TaW2MoSe8 (Pmm2), -2% biaxial strain in the (010) plane | DFT (LDA) (remark: doubtful) | density of states within about 0.4 eV of the Fermi level 0.279 states/eV per atom
ZrTiSn2S8 (P2/m) | PBE+D3(BJ) | density of states within about 0.4 eV of the Fermi level 0.160 states/eV per atom
Pt3NiCu8 (Pmmm), -0.75% uniaxial strain along [100] | DFT-PBEsol | density of states within about 0.4 eV of the Fermi level 0.606 states/eV per atom | energy relative to the unstrained cell 0.224 meV/atom | uniaxial stress, positive in tension -0.717 GPa
TaNBr (P-3m1) | DFT (r2SCAN) | density of states within about 0.4 eV of the Fermi level 0.513 states/eV per atom
cubic CuTi2S4, +2% biaxial strain in the (001) plane | GFN1-xTB (tight binding) | density of states within about 0.4 eV of the Fermi level 1.028 states/eV per atom | energy relative to the unstrained cell 4.717 meV/atom | mean in-plane stress, positive in tension 2.014 GPa
Ga4Al2N5P (P3m1) | DFT-PBEsol | density of states within about 0.4 eV of the Fermi level 0.054 states/eV per atom
KRe2S6 (Fd-3m), at 8 GPa | DFT-PBEsol | density of states within about 0.4 eV of the Fermi level 0.787 states/eV per atom
K3TaBi2O9 (P4/mmm), on the lattice of K3TaNb2O9 | TPSS (remark: doubtful) | density of states within about 0.4 eV of the Fermi level 0.083 states/eV per atom
ScFeGe (P-62m), no spin | DFT (r2SCAN) | density of states within about 0.4 eV of the Fermi level 0.598 states/eV per atom
MgSc (R-3m) | WC | density of states within about 0.4 eV of the Fermi level 1.073 states/eV per atom
RuCoNi2Si8 (R-3m), +3.6% biaxial strain in the (11-20) plane | DFT-PBE | density of states within about 0.4 eV of the Fermi level 0.308 states/eV per atom | energy relative to the unstrained cell 22.45 meV/atom | mean in-plane stress, positive in tension 6.872 GPa
tin (Pm-3m), started as Pm-3m | revPBE (remark: doubtful) | density of states within about 0.4 eV of the Fermi level 0.600 states/eV per atom
TiVCo2Si2 (Pmn21), +0.75% biaxial strain in the (001) plane | DFT-PBE | density of states within about 0.4 eV of the Fermi level 0.814 states/eV per atom | energy relative to the unstrained cell 1.487 meV/atom | mean in-plane stress, positive in tension 2.468 GPa
AgCuAu2Sn2 (Cmcm), +1.2% biaxial strain in the (001) plane | DFT-PBE | density of states within about 0.4 eV of the Fermi level 0.352 states/eV per atom | mean in-plane stress, positive in tension 1.169 GPa
CrTiCN (Cm), +1.2% shear strain between [001] and [010] | DFT-PBE | density of states within about 0.4 eV of the Fermi level 0.315 states/eV per atom | largest spin moment on one atom 1.889 μB
Nb2Pb4C3Ge3 (P3m1) | DFT-PBE | density of states within about 0.4 eV of the Fermi level 0.441 states/eV per atom
Pb3HfNb2O9 (Cmmm), -1% biaxial strain in the (001) plane | WC | density of states within about 0.4 eV of the Fermi level 0.309 states/eV per atom | energy relative to the unstrained cell 3.292 meV/atom | mean in-plane stress, positive in tension -4.102 GPa
Fe2CoNi (P4mm), +1.5% uniaxial strain along [110] | DFT-PBEsol | density of states within about 0.4 eV of the Fermi level 1.053 states/eV per atom | spin polarisation near the Fermi level -65.11 % | largest spin moment on one atom 2.707 μB | energy relative to the unstrained cell 1.727 meV/atom | uniaxial stress, positive in tension 3.907 GPa
MnFe2Co2Ni7 (Amm2) | DFT-PBEsol | density of states within about 0.4 eV of the Fermi level 0.914 states/eV per atom | spin polarisation near the Fermi level -25.73 % | largest spin moment on one atom 3.009 μB
Nb4AlC3 (P63/mmc) | rev-vdW-DF2 | density of states within about 0.4 eV of the Fermi level 0.292 states/eV per atom
Fe (I4/mmm), +2.4% biaxial strain in the (001) plane | WC | density of states within about 0.4 eV of the Fermi level 1.414 states/eV per atom | highest zone-centre vibration of the computed cell 249.7 cm⁻¹ | largest spin moment on one atom 1.428 μB | energy relative to the unstrained cell 22.94 meV/atom | mean in-plane stress, positive in tension 10.76 GPa; vs experiment: unstrained Fe (fcc, Fm-3m): ordered moment = 0.7 μB (for Fe, metastable fcc phase)
Sn5Ge5Si2 (Cm) | PBE+D3(BJ) | density of states within about 0.4 eV of the Fermi level 0.104 states/eV per atom
WZr7N8 (P-3m1) | RPBE | density of states within about 0.4 eV of the Fermi level 0.452 states/eV per atom
cubic BaFeO3 (Pm-3m), spins alternating (110) planes | DFT-PBEsol | density of states within about 0.4 eV of the Fermi level 0.288 states/eV per atom | largest spin moment on one atom 2.907 μB | energy relative to the ferromagnetic start 120.4 meV per Fe atom